compound & symmetry & system & functional & remark & defect formation energy [eV] \\
\hline
MgCdSSe & Cm & neutral vacant Mg site (VMg) (next to 1 S and 3 Se), 36-atom supercell, referenced to the pure elements & r2SCAN & - & 5.69 \\
Ag2CuAl4 & Imm2 & neutral vacant Ag site (VAg) (next to 2 Ag, 9 Al and 1 Cu), 35-atom supercell, referenced to the pure elements & HSE06 & doubtful: it includes the strain energy of another functional's geometry & 0.46 \\
WMo2Ru5 & Fmm2 & neutral W antisite on the Ru site (WRu) (site 1 of 3), 32-atom supercell, referenced to the pure elements & MACE-MPA-0 (machine-learned potential) & - & 0.50 \\
V2MoFe & P4/mmm & neutral C at an interstitial site (C_i), 32-atom supercell, referenced to the pure elements & HSE06 & doubtful: it includes the strain energy of another functional's geometry & -0.65 \\
PdNi2S4 & I41/amd & neutral S vacancy, 28-atom cell, from the pure elements & PET-OMat-S (machine-learned potential) & - & 1.26 \\
InGa2AlAs4 & Pmm2 & neutral vacant Ga site (VGa) (site 3 of 3), 32-atom supercell, referenced to the pure elements & PBEsol & - & 3.24 \\
CaPbTi2O6 & Amm2 & neutral vacant Ti site (VTi), 30-atom supercell, referenced to the pure elements & BLYP & doubtful: it includes the strain energy of another functional's geometry & 13.35 \\
InGa5Te3Se3 & - & neutral vacant Se site (VSe) (site 1 of 3) in a sheet, 36-atom supercell, referenced to the pure elements & PBEsol & - & 2.52 \\
Pb6S2Se3Te & P-1 & neutral S vacancy, 36-atom cell, from the pure elements & BEEF-vdW & doubtful: it includes the strain energy of another functional's geometry & 2.28 \\
InBPAs & Pmm2 & neutral P antisite on the As site (PAs), 32-atom supercell, referenced to the pure elements & r2SCAN & - & -0.25 \\
Ga4Al2As3Sb3 & P3m1 & neutral As vacancy (site 3 of 3), 36-atom cell, from the pure elements & r²SCAN+rVV10 & doubtful: it includes the strain energy of another functional's geometry & 4.33 \\
Pd2Ni12Ge7 & P-6 & neutral vacant Ge site (VGe) (site 1 of 3), 42-atom supercell, referenced to the pure elements & PBEsol & - & 2.86 \\